First-principles data

HSE06-D3(BJ)//r2SCAN+rVV10 run on α-cristobalite SiO2(101) with 4.9 single Si-OH groups per nm², reaction O-CrO2Cl* + H2O → O-CrO2(OH)* + HCl (co-reactant's ligand exchange; following O-H* + CrO2Cl2 → O-CrO2Cl* + HCl; the grafted Cr is bonded to one O of the surface), 1.63 nm² surface cell (remark: not checked against measurements) finished: reactant adsorption energy (negative if bound) = -0.66 eV, overall reaction energy, from separated reactants to separated products = 0.26 eV, reaction energy ΔE, separated reactants → separated products, at the most favorable site found = 0.12 eV, energy change from separated reactants to products still adsorbed on the surface = -0.11 eV, energy cost of desorbing the gaseous product from the surface = 0.37 eV
DD-PBE0 on HSE06 geometries run on alpha-Al2O3, O vacancy complexed with Hf incorporated on the Al sublattice, charge -2, spin 1/2, about C1 symmetry, nucleus: O with 4 Al at 1.88 to 1.93 Å, 3.38 Å from the atom with the most spin finished: isotropic part of the ¹⁷O hyperfine tensor = -30.9 MHz, axial component of the ¹⁷O hyperfine tensor, (A∥ − A_iso)/2 = -2.95 MHz, atomic spin population (Voronoi partitioning) = 0.028 electrons
CCSD(T)//ωB97X-D3(BJ) run on reaction ReOF4(g) → ReF4(g) + O(g) (remark: not checked against measurements; some of this molecule's thresholds have a large triples correction) finished: BDE at 0 K = 6.28 eV
a collision-limit estimate on ωB97M(2)//PBE0-D3(BJ) run on gas-phase reaction AlMeCl2(NH2Me) → AlMeCl2 + MeNH2 (remark: not checked against measurements) finished: log10 of the upper-bound first-order rate constant (s⁻¹) in the high-pressure limit at 200 °C = 2.2, log10 of the upper-bound first-order rate constant (s⁻¹) in the high-pressure limit at 300 °C = 5.0, log10 of the upper-bound first-order rate constant (s⁻¹) in the high-pressure limit at 400 °C = 7.0
r2SCAN ΔSCF on r2SCAN+rVV10 geometries run on fluorinated monoclinic HfO2(-111), with 18.3 F per nm², C atom (bonded to 3 H and N; C-N 1.45 Å; one of 2 alike) of intact adsorbed Hf(NEtMe)4, coverage 0.76 per nm² (remark: not checked against measurements; the surface is metastable, as it has a lower form; a bond of the surface opens) finished: carbon 1s core-electron binding-energy shift relative to C bonded to 3 H and N in gaseous Hf(NEtMe)4, averaged over 4 such atoms = 1.15 eV, ΔBE_initial(C 1s) vs. C bonded to 3 H and N in gas-phase Hf(NEtMe)4, 4-atom mean = 1.83 eV, relaxation part of the C 1s core-level binding-energy shift relative to C with 3 H and N neighbors in isolated gas-phase tetrakis(ethylmethylamino)hafnium, averaged over 4 such atoms = -0.68 eV
r2SCAN+rVV10 run on Ge(100)-(2×1):I with one I on each dimer atom, etch step Cl2(g) → Cl (on a further I) + Cl (on the site's own Ge), with none of the surface's bonds parted, and I-I formed (the first reaction of Cl2 near the Ge-Ge dimer bond of (*Ge)2(*GeI)GeI), 1.28 nm² surface cell (remark: this method missed its lab check on barriers; a lower path may exist; another bond may react more easily) finished: activation barrier relative to the adsorbed state = 1.02 eV, energy of the transition state relative to the isolated reactants = 0.75 eV, reverse activation barrier, Ea,rev = 0.52 eV, overall energy barrier (largest energy rise from any state to any later state) = 1.02 eV
HSE run on wurtzite GaN in P63mc, B on Ga's site next to Li on Ga's site, charge -1, spin 1/2, about C1 symmetry, nucleus: N with 1 B at 1.65 Å and 3 Ga at 2.00 to 2.01 Å, 2.51 Å from the atom with the most spin finished: ¹⁴N HFC principal value Aii (lowest in magnitude) = 11.7 MHz, ¹⁴N A-tensor eigenvalue of intermediate magnitude = 11.7 MHz, A(¹⁴N) principal value (largest in magnitude) = 23.7 MHz, core contribution to A_iso(¹⁴N) = -3.81 MHz
rev-vdW-DF2 run on C_S in the top S plane paired with the nearest-site C_S in the bottom plane of free-standing ML 2H-WS2 (remark: not checked against measurements) finished: E_bind (neutral pair from neutral constituents, positive = bound) = 0.37 eV